Simulation summary

crystal & symmetry & case & functional & remark & result \\
\hline
amorphous In-Ga-Zn oxide (In:Ga:Zn = 1:4:1) & - & Ga atom (bonded to 6 O; 3.85 Å from the defect) at an O vacancy holding two H (charge 0; as two H on metals; the missing O was bonded to 1 In, 1 Ga and 1 Zn; nearest metals Ga at 1.7 Å, Zn at 2.1 Å, In at 2.3 Å, Ga at 3.3 Å and Ga at 3.7 Å) & r2SCAN meta-GGA & not checked against measurements; a learned potential made the glass; with the core hole its sign may differ & initial-state ΔBE(Ga 1s) vs. the Ga mean in the defect-free film -0.03 eV; Ga 1s binding energy shift without final-state effects, relative to the same atom in the absence of the defect 0.02 eV \\
AlH₂Cl* → AlHCl* + H* on η2-CuAl(001) (Al/Cu-terminated, axis convention b < c < a) & - & - & optB88-vdW//rev-vdW-DF2 & the same calculation in rev-vdW-DF2 missed its lab check & E_a from the adsorbed reactant 0.76 eV; E_TS relative to the gas-phase reactant -1.36 eV \\
ZnInGaO₄ & R3m, rhombohedral & vanadium substituting for In, ordered approximant, net defect charge +2 e & PBEsol (partly with r2SCAN force constants) + T-matrix & not checked against measurements; the defect's scattering is probably a little low; a charged defect's resonance can depend on the cell's size; the change in the bonds probably reaches beyond the atoms calculated; the real, disordered material conducts heat much less well & frequency of the lowest phonon-scattering resonance, sharp or broad, determined from scattering phase shifts 2.3 THz \\
perovskite-type BaTiO₃/BaZrO₃ superlattice with (110) interfaces & - & alternating 1 and 1 cation layers, zero stress, space group P4mm, pseudocubic axes with a ≤ b & DFT (PBEsol) & not checked against measurements & average Ti polar off-centering along a 0.000 Å; polar displacement parallel to b averaged over titanium sites 0.000 Å; avg. Ti polar shift ∥ c 0.214 Å \\